We ran r²SCAN+rVV10 on a (311) slab of Zn7CdRh8Sb8 (Fm-3m, #225) and found that its γ_surf is 1.26 J/m².

We ran r2SCAN meta-GGA on InCdNaI4 (Pnma, #62) and found that its B0 is 15 GPa.

When BaNiF6 (barium hexafluoronickelate(IV)) (R-3m, #166) is calculated with r²SCAN+U, the shear modulus μ is 26 GPa and the Young's modulus is 67 GPa.

When TaNaCs2Te4 (Fddd, #70) is calculated with HSE06 hybrid DFT, the calculated E_gap is 2.18 eV.

We ran r2SCAN meta-GGA on CsMg2B5F20 (C2/m, #12) and found that its cell volume per atom is 12.9 Å³/atom.

When Au3Ca8Si12 (Amm2, #38) is calculated with r2SCAN meta-GGA, the energy above the convex hull of competing phases is 26 meV per atom.

When CsZr2N3 (P-3m1) is calculated with r2SCAN meta-GGA, the shear modulus μ is 75 GPa and the Young's modulus is 189 GPa.

We ran r²SCAN+rVV10 on a (11-1) slab of Si2Te2SeS (C2, #5) and found that its γ_surf is 0.52 J/m².

When Nd3Cu3Sb4 (I-43d) is calculated with r²SCANh, the cell volume per atom is 23.1 Å³/atom.

We ran HSE06 hybrid DFT on Mg2SrN2 (P63/mmc, #194) and found that its magnetic moment is 0.00 μB/atom.

When OsTe2 (Pnnm) is calculated with HSE06 hybrid DFT, the calculated minimum direct energy gap is 1.59 eV and the calculated energy gap including spin-orbit interaction is 1.06 eV.

When W3TeS5 (P31m, #157) is calculated with HSE06 hybrid DFT, the calculated minimum direct energy gap is 1.18 eV and the calculated energy gap including spin-orbit interaction is 1.12 eV.

We ran r2SCAN meta-GGA on a (20-1) slab of NiCo2Nb2TiSi3 (P21/c, #14) (without spin polarization) and found that its E_vac − EF is 4.57 eV.

We ran r²SCAN+U+rVV10 on MoWYO6 (Pna21, #33) and found that its formation enthalpy is -2.73 eV per atom.

We ran r2SCAN meta-GGA on BaO (barium oxide) (P-6m2, #187) and found that its cell volume per atom is 20.5 Å³/atom.

We ran r2SCAN meta-GGA on SnIrMnMg (F-43m, #216) and found that its magnetic moment is 1.00 μB/atom.

When Sm3IrIn5 (P-62m) is calculated with r2SCAN meta-GGA, the volumetric mass density is 8.84 g/cm^3, the energy above the convex hull of competing phases is 69 meV per atom and the density of states at the Fermi energy is 0.47 per eV per atom.

When Ti2MnO5 (Cmcm, #63) is calculated with r2SCAN meta-GGA, the magnetic moment is 0.00 μB/atom.

We ran r2SCAN meta-GGA on a (010) slab of Zr4Mg3N7 (C2/m, #12) and found that its γ_surf is 1.34 J/m².

When InCoTe2 (C2, #5) is calculated with r²SCAN+rVV10, the calculated E_gap is 0.12 eV.

We ran HSE06+TS (on r²SCAN+rVV10's structures) on Ga2Pd19Te30Br6 (P-1, #2) (scheme: MBD-FI, parts: layers) and found that its E_exf (HSE06+TS) is 11.2 meV Å⁻².

When NbZn4Li3S8 (P-4, #81) is calculated with HSE06 hybrid DFT, the calculated minimum direct energy gap is 2.21 eV.

We ran r²SCAN+rVV10 on Pb14GdAgS16 (R-3m) (remark: the magnetic order is undecided) and found that its max. atomic moment is 6.97 Bohr magnetons, its saturation magnetisation μ_0M_s is 0.10 T and its energy of the lowest non-ferromagnetic order relative to the ferromagnetic state is -2 meV per magnetic atom.

When TlGe24Si11O71F (P1, #1) is calculated with r2SCAN meta-GGA, the cell volume per atom is 15.1 Å³/atom.